Computed values

B2NP in P3m1, trigonal
functional: rev-vdW-DF2
formation energy per atom: 0.04 eV/atom

Hf2Ag in I4/mmm
functional: LDA
formation energy per atom: -0.14 eV/atom